Simulation summary

* NbTaRb₂O₆ (space group Fm3̄m), on the lattice of K2TaNbO6: WC (remark: doubtful) hole mass (harmonic mean over directions) 1.395 m_e
* SnMnCaO₄ (space group Imma): MACE-MPA-0 (machine-learned potential) (remark: without LO-TO splitting) top optical phonon 577 cm-1
* Al₃Ga₂As₅ (space group R3m): PBEsol transverse speed of sound in a polycrystal 3.071 km/s, elastic Debye temperature 358.5 K
* Al₄As₃Sb (space group P3m1): SevenNet-l3i5+D3(BJ) (machine-learned potential) elastic constant C44 22.72 GPa, Poisson's ratio (Hill average) 0.319, Vickers hardness (empirical estimate) 3.991 GPa, longitudinal speed of sound in a polycrystal 5.063 km/s, transverse speed of sound in a polycrystal 2.611 km/s, elastic Debye temperature 300.4 K
* Cu₃Co₃Fe₂ (space group P4mm), +1.2% biaxial strain in the (001) plane: LDA density of states within about 0.2 eV of the Fermi level 0.825 states/eV per atom, spin polarisation near the Fermi level -56.10 %, largest spin moment on one atom 2.735 μB
* VSeTe (space group P6̄m2): rev-vdW-DF2 energy of formation -0.48 eV/atom
* SnV₄Pb₅O₁₅ (space group Cm): r2SCAN largest spin moment on one atom 1.010 μB
* HfSi₅N₈ (space group I4̄): rev-vdW-DF2 (remark: doubtful) hole mass (harmonic mean over directions) 2.093 m_e
* VTiGeSi₃ (space group C2), -3.6% uniaxial strain along [100]: PBE lattice constant a 4.587 Å, lattice constant b 8.276 Å, lattice constant c 4.871 Å, density 5.198 g/cm³, mean distance to the nearest neighbour 2.521 Å, shortest distance from Ti to its first shell of neighbours 2.542 Å
* chalcopyrite AlAgTe₂, on the lattice of AgGaTe2: HSE06@PBE theoretical smallest direct gap 2.000 eV; vs measured: unstrained AlAgTe2 (chalcopyrite, I-42d): band gap 2.27 eV (300 K)
* Au₂PdPt (space group P2/m), -0.75% uniaxial strain along [100]: PBEsol energy relative to the unstrained cell 0.455 meV/atom, uniaxial stress, positive in tension -1.335 GPa
* MoWO₆ (space group P2₁/c): PBEsol shortest distance from W to another atom 1.905 Å
* SiO₂ (space group P6₂22): HSE06 theoretical band gap 7.37 eV; vs measured: SiO2 (phase not stated): band gap 9.0 eV (300 K)
* cubic TiBaO₃ (space group Pm3̄m), +2% biaxial strain in the (001) plane: rigid-ion Morse (force field) energy relative to the unstrained cell 6.261 meV/atom, mean in-plane stress, positive in tension 3.805 GPa
* A15 SnV₃, +1% biaxial strain in the (001) plane: PBE density 7.319 g/cm³, mean distance to the nearest neighbour 2.523 Å, shortest distance from V to its first shell of neighbours 2.436 Å, longest distance from V to its first shell of neighbours 3.073 Å, strain normal to the (001) plane -1.218 %
* TaNbN2 (space group P-6m2): LDA density of states within about 0.2 eV of the Fermi level 0.082 states/eV per atom